First-principles data

r²SCAN gives Hf1 In5 Lu2 (space group Cmmm) a mass density of 9.818 g/cc, an average nearest-neighbour interatomic distance of 3.126 Å, a cell parameter a of 9.037 Å, a cell parameter along the b axis of 9.118 Å, a unit-cell edge length c of 4.526 Å and an average distance from Lu to its 12 nearest neighbors of 3.210 Å. r²SCAN predicts that Ba2In5AlGa2 (space group P-4m2) has a mass density of 6.206 g/cc, an average nearest-neighbour interatomic distance of 2.971 Å, a cell parameter a of 4.813 Å, a unit-cell edge length c of 11.72 Å, an average distance from Al to its 4 nearest neighbors of 2.787 Å and an average distance from Ga to its 4 nearest neighbors of 2.771 Å. r²SCAN gives C1 Ga1 Zr3 (space group Cmcm) a mass density of 6.624 g/cc, an average nearest-neighbour interatomic distance of 2.418 Å, a cell parameter a of 3.420 Å, a cell parameter along the b axis of 11.53 Å, a unit-cell edge length c of 9.034 Å and an average distance from Zr to its 2 nearest neighbors of 2.311 Å. r²SCAN predicts that Hf5Se8 (space group C2/m) has a mass density of 8.319 g/cc, an average nearest-neighbour interatomic distance of 2.658 Å, a cell parameter a of 12.54 Å, a cell parameter along the b axis of 7.492 Å, a unit-cell edge length c of 8.971 Å and an angle β between the conventional lattice vectors a and c of 133.8 degrees. HSE gives Hg2 Se2 Te3 Zn3 (space group Cm) a mass density of 6.514 g/cc, an average nearest-neighbour interatomic distance of 2.585 Å, a cell parameter a of 14.37 Å, a cell parameter along the b axis of 4.353 Å, a unit-cell edge length c of 10.61 Å and an angle β between the conventional lattice vectors a and c of 119.1 degrees. r²SCAN gives Ge1 O4 V1 (space group I4₁md) a mass density of 5.437 g/cc, an average nearest-neighbour interatomic distance of 1.880 Å, a cell parameter a of 6.234 Å, a unit-cell edge length c of 5.896 Å and an average distance from V to its 6 nearest neighbors of 1.928 Å. HSE06+D3 gives La4H3FCl8 (space group Imm2) a mass density of 3.793 g/cc, an average nearest-neighbour interatomic distance of 2.625 Å, a cell parameter a of 4.063 Å, a cell parameter along the b axis of 26.29 Å, a unit-cell edge length c of 7.059 Å and an average distance from H to its 3 nearest neighbors of 2.343 Å. HSE gives Rb6 Se5 Te1 (space group P31m) a mass density of 3.461 g/cc, an average nearest-neighbour interatomic distance of 2.992 Å, a cell parameter a of 9.493 Å, a unit-cell edge length c of 6.365 Å, a nearest-neighbor distance averaged over Se atoms of 2.441 Å and a nearest-neighbor distance averaged over Te atoms of 2.576 Å. HSE gives Mg5 S6 Sr1 (space group C2/m) a mass density of 2.904 g/cc, an average nearest-neighbour interatomic distance of 2.559 Å, a cell parameter a of 6.552 Å, a cell parameter along the b axis of 11.37 Å, a unit-cell edge length c of 6.538 Å and an angle β between the conventional lattice vectors a and c of 109.5 degrees. r²SCAN gives Ta5 W3 (space group Im3̄m) a mass density of 17.69 g/cc, an average nearest-neighbour interatomic distance of 2.810 Å, a cell parameter a of 6.490 Å, an average distance from W to its 8 nearest neighbors of 2.810 Å and an average distance from Ta to its 8 nearest neighbors of 2.810 Å. r²SCAN gives Be2Hg8Se6TeS3 (space group C2) a mass density of 7.313 g/cc, an average nearest-neighbour interatomic distance of 2.506 Å, a cell parameter a of 5.850 Å, a cell parameter along the b axis of 30.77 Å, a unit-cell edge length c of 5.853 Å and an angle β between the conventional lattice vectors a and c of 90.26 degrees. GGA-PBEsol gives N4 O2 Sc1 Ta2 Y1 (space group Cm) a mass density of 8.162 g/cc, an average nearest-neighbour interatomic distance of 2.052 Å, a cell parameter a of 7.825 Å, a cell parameter along the b axis of 7.721 Å, a unit-cell edge length c of 5.489 Å and an angle β between the conventional lattice vectors a and c of 134.2 degrees.